DFT results

## slab model of the orthorhombic Pca21 Hf0.5Zr0.5O2 (111) surface (free-standing, 2 cation layers), polarization along c, alternating Hf and Zr planes, 1×2 supercell, 1 O²⁻ moved from the negative to the positive surface per 91 Å² cell
r2SCAN+rVV10 results
remark: not checked against measurements; it may have no barrier to the lower form; only metastable
avg. O bond length (O CN = 2, negative polar face): 2.00 Å
average partial charge (Bader) of O with cation coordination number 2 at the negative polar surface: -1.26 e
avg. O bond length (O CN = 3, negative polar face): 2.13 Å
average partial charge (Bader) of O with cation coordination number 3 at the negative polar surface: -1.33 e
avg. O bond length (O CN = 4, negative polar face): 2.18 Å
average partial charge (Bader) of O with cation coordination number 4 at the negative polar surface: -1.33 e

## slab model of the tetragonal HfO2 (001) surface (P42/nmc, free-standing, 8 cation layers), Miller indices based on a 3.6 × 3.6 × 5.2 Å unit cell, relaxed in-plane lattice constants, areas taken before relaxation, unpassivated
r2SCAN+rVV10 results
remark: not checked against measurements; the film left that phase as it relaxed, and what it became depends on the search
average bond length of 2-fold coordinated surface O: 1.97 Å
average Bader charge on surface O atoms bonded to 2 cations: -1.24 e
average bond length of 4-fold coordinated surface O: 2.20 Å
average Bader charge on surface O atoms bonded to 4 cations: -1.36 e

## slab model of the orthorhombic Pca21 ZrO2 (001) surface (free-standing, 6 cation layers), ε_biaxial = +3%, bare slab, polar axis ∥ [001], +/− faces defined by as-cut P
r2SCAN+rVV10 results
remark: not checked against measurements; the film left that phase as it relaxed, and what it became depends on the search
average bond length d_avg of O coordinated to 2 metal atoms at the surface with positive polarization charge: 1.98 Å
mean net Bader charge of O coordinated to 2 metal atoms at the positive polar face: -1.21 e
average bond length d_avg of O coordinated to 4 metal atoms at the surface with positive polarization charge: 2.27 Å
mean net Bader charge of O coordinated to 4 metal atoms at the positive polar face: -1.39 e